{"formula": "ScCu2InO4", "sg": "P2/m", "case": "uniaxial [100] strain of -4.5%, laterally clamped", "xc": "PBE+U", "calculated direct gap E_g,dir [eV]": 1.689}
{"formula": "ZrTiIr4", "sg": "F-43m", "xc": "PBEsol", "a-axis lattice constant [angstrom]": 7.279, "crystallographic density D_x [g cm⁻³]": 15.64, "average nearest-neighbor distance ⟨d_NN⟩ [angstrom]": 2.718}
{"formula": "TaMoS2Se2", "case": "ultrathin sheet, biaxially strained in plane by +2%", "xc": "PBE", "calculated band-gap energy [eV]": 0.00}
{"formula": "GaAlNP", "sg": "Pmm2", "case": "uniaxial [100] strain of -1%", "xc": "PBE", "volume [Å³/atom]": 15.4}
{"formula": "epsilon-Cu3Sn", "sg": "Pmmn", "case": "(001) biaxial strain, ε = -1.2%", "xc": "PBEsol", "maximum distance from Sn to its first-shell neighbors [angstrom]": 2.768, "out-of-plane strain normal to (001) [%]": 1.686}
{"formula": "GeSiN2O", "sg": "Cm", "case": "-0.75% biaxial strain in the (001) plane", "xc": "PBE", "maximum distance from O to its first-shell neighbors [angstrom]": 1.774, "out-of-plane strain normal to (001) [%]": 0.200}
{"formula": "Hf2Ti2CN3", "sg": "R3m", "xc": "PET-OMat-S (machine-learned potential)", "Hill-averaged shear modulus G_H [GPa]": 156.3, "polycrystalline Young's modulus (Hill) [GPa]": 387.9, "c11 [GPa]": 454.8, "c12 [GPa]": 146.0, "c13 [GPa]": 151.5, "c33 [GPa]": 437.6}
{"formula": "In3PSb2", "sg": "I-4m2", "case": "(001) biaxial strain, ε = +1.5%", "xc": "PBE", "out-of-plane strain normal to (001) [%]": -1.585}
{"formula": "GaAlB3N5", "sg": "R3m", "case": "(11-20) biaxial strain, ε = -1.5%", "xc": "PET-OMat-S (machine-learned potential)", "E_strain [meV/atom]": 7.334, "average in-plane normal stress (+ tensile, − compressive) [GPa]": -9.843}
{"formula": "AlBN2", "sg": "P-4m2", "case": "(100) biaxial strain, ε = -1%", "xc": "PBEsol", "calculated direct gap E_g,dir [eV]": 2.804}
{"formula": "WMoSb2I2", "sg": "P-6m2", "xc": "SevenNet-0 (machine-learned potential)", "remark": "doubtful: it includes the strain energy of another functional's geometry", "enthalpy of formation [eV atom⁻¹]": 0.22}
{"formula": "Cd2ZnSeTe2", "sg": "Imm2", "case": "(100) biaxial strain, ε = +1%", "xc": "LDA", "direction-averaged hole mass m_h (harmonic mean) [m₀]": 0.114, "E_strain [meV/atom]": 1.580, "average in-plane normal stress (+ tensile, − compressive) [GPa]": 0.855}
{"formula": "ZrW2TaSi8", "sg": "C222", "xc": "r2SCAN", "density of electronic states g(E) within roughly 0.4 eV on either side of the Fermi level [states/eV per atom]": 0.282}
{"formula": "WPdSi", "sg": "Cm", "xc": "revTPSS", "density of electronic states g(E) within roughly 0.4 eV on either side of the Fermi level [states/eV per atom]": 0.557}
{"formula": "La2YLuO6", "sg": "P3m1", "case": "at 6 GPa", "xc": "PBE", "a-axis lattice constant [angstrom]": 3.762, "c-axis lattice parameter [angstrom]": 11.62, "crystallographic density D_x [g cm⁻³]": 7.439, "average nearest-neighbor distance ⟨d_NN⟩ [angstrom]": 2.310, "maximum distance from Lu to its first-shell neighbors [angstrom]": 2.222, "ΔV/V_0 [%]": -4.352}
{"formula": "Pb2InSbO6", "sg": "P4/mmm", "xc": "PET-MAD-S 1.6 (machine-learned potential)", "volume [Å³/atom]": 13.8}
{"formula": "La2V3Ge4Si", "sg": "Ibam", "xc": "PBE", "largest local spin magnetic moment μ_spin [μ_B]": 1.060}
{"formula": "AgBeAs", "sg": "P63/mmc", "xc": "revPBE", "remark": "doubtful: so small a gap may close between the k-points", "calculated band-gap energy [eV]": 0.04}
{"formula": "KCaHfNbO6", "sg": "F-43m", "xc": "MACE-MPA-0 (machine-learned potential)", "volume [Å³/atom]": 13.6}
{"formula": "HfTi3Si4", "sg": "Pm", "case": "+1.2% uniaxial strain along [001]", "xc": "PBE", "density of electronic states g(E) within roughly 0.2 eV on either side of the Fermi level [states/eV per atom]": 0.293}
{"formula": "cubic LaAlO3", "sg": "Pm-3m", "xc": "BLYP+D4", "frequency of the lowest Γ-point optical mode (negative values denote imaginary frequencies) [1/cm]": 149.0}
{"formula": "ordered InP0.875As0.125", "sg": "Cm", "xc": "PBEsol", "average distance from the In site to its 4 nearest neighbors [angstrom]": 2.633}
{"formula": "Ba3ZrTi2O9", "sg": "Cmm2", "case": "(100) biaxial strain, ε = -0.8%", "xc": "PET-MAD-S 1.6 (machine-learned potential)", "E_strain [meV/atom]": 1.539, "average in-plane normal stress (+ tensile, − compressive) [GPa]": -2.270}
{"formula": "ordered Mo0.25W0.75Se2", "case": "ultrathin sheet, biaxially strained in plane by +1%", "xc": "r2SCAN", "electron affinity (EA) [eV]": 3.95}
{"formula": "ordered Hf0.5Zr0.5O2", "sg": "C2/m", "xc": "r2SCAN", "calculated band-gap energy [eV]": 4.69}
{"formula": "ordered GaTe0.25Se0.75", "sg": "P3m1", "case": "P = 2 GPa", "xc": "HSE06@PBE", "calculated band-gap energy [eV]": 0.99}
{"formula": "HfZrSiO6", "sg": "P3m1", "xc": "PBEsol", "calculated direct gap E_g,dir [eV]": 2.388}
{"formula": "ordered InSe0.5S0.5", "sg": "P-6m2", "xc": "PBE+D3(BJ)", "direction-averaged hole mass m_h (harmonic mean) [m₀]": 0.176}
{"formula": "Mg3PbS4", "sg": "Pm-3m", "xc": "RPBE", "density of electronic states g(E) within roughly 0.2 eV on either side of the Fermi level [states/eV per atom]": 0.015}
{"formula": "Li2PbNb2O7", "sg": "I4/mmm", "xc": "MACE-MPA-0 (machine-learned potential)", "remark": "without LO-TO splitting", "highest Γ-point phonon frequency [1/cm]": 762}
{"formula": "CuAu-I Ga0.5Al0.5As", "xc": "r2SCAN", "volume [Å³/atom]": 22.8}
{"formula": "Au2WS4", "sg": "P-42m", "case": "uniaxial [110] strain of -1.5%", "xc": "PBE0@PBE", "calculated direct gap E_g,dir [eV]": 2.346}